DFT results

r2SCAN+rVV10 gives a (101) slab of monoclinic K₂Ge₂SiO₇ (P2₁) a surface energy of 0.8 J/m2.
r2SCAN+U+rVV10 predicts that a (010) slab of triclinic Cu(NO₃)₂ (P1̄) (remark: perhaps lowered by a distortion) has a surface energy of 0.2 J/m2.
r2SCAN+rVV10 predicts that a (103) slab of tetragonal PbCdI₄ (I4₁/a) has a surface energy of 0.2 J/m2.
DFT-r2SCAN predicts that a (100) slab of orthorhombic LaPd₂Ge (Pnma) has a surface energy of 1.1 J/m2.
DFT-r2SCAN gives a (110) slab of cubic YCu₇O₁₂ (Im3̄) (remark: may be polar) a surface energy of 1.2 J/m2.
DFT-r2SCAN gives a (021) slab of orthorhombic LiSr₄SiS₄ (Pban) a surface energy of 0.5 J/m2.
DFT-r2SCAN gives a (100) slab of tetragonal CsCuMoS₄ (I4̄) a surface energy of 0.1 J/m2.
DFT-r2SCAN predicts that a (001) slab of triclinic K₇SrAl₈O₁₅N (P1̄) has a surface energy of 1.1 J/m2.